Calculated properties

HSE06 hybrid DFT run on 4H-SiC, Ge substitutional on Si paired with a F substitutional on C, 4H crystal, complex on hexagonal (h) silicon and cubic (k) carbon sites, Q = 0, electron spin 1/2, roughly C1 geometry finished: total spin population on the C atoms = 0.27 electrons, total spin population on the F atoms = 0.02 electrons, total spin population on the Ge atoms = 0.01 electrons, total spin population on the Si atoms = 0.71 electrons